{"formula": "(102)-oriented AgSrTeF surface", "sg": "P4/nmm", "xc": "RPBE", "remark": "relaxed again to a volume 10% larger than its try's", "adsorption energy of C by RPBE [eV]": 5.64}
{"formula": "AlMn5", "sg": "Cmmm", "case": "treated as non-magnetic", "xc": "r²SCAN", "formation energy [eV per atom]": 0.3}
{"formula": "(10-14)-oriented CeSiO surface", "sg": "R-3m", "xc": "r²SCAN", "remark": "on (10−14), N next to Ce, H to Ce and O", "barrier to splitting adsorbed NH3 in r2SCAN [eV]": 0.84, "barrier to splitting gaseous NH3 in r2SCAN [eV]": 0.04, "transition-state energy for splitting NH3 in r2SCAN [eV]": 0.036}
{"formula": "Ni2V4O9", "sg": "P-3c1", "xc": "HSE06", "calculated least direct gap [eV]": 2.26, "density [g/cm³]": 5.22, "energy above competing phases [meV/atom]": 14}